Computed values

InGaZnO4 with an amorphous structure, O atom (bonded to 1 In, 1 Ga and 2 Zn; 3.66 Å from the defect) at interstitial H (charge -1; as a hydroxyl; nearest metals Ga at 2.7 Å, In at 2.8 Å, In at 2.8 Å, Zn at 2.9 Å and In at 2.9 Å); DFT-r2SCAN (remark: not checked against measurements; a learned potential made the glass; it may ionize in a larger cell; metals trap two of the electrons, and in HSE06 such forms are almost never as stable as charge +1; without the cell's charged background, about 0.2 eV higher per unit of positive charge; with the core hole its sign may differ); initial-state O 1s core-level binding energy shift relative to the O average in the defect-free film -0.12 eV; initial-state chemical shift of the O 1s XPS binding energy from the same atom's defect-free value -0.24 eV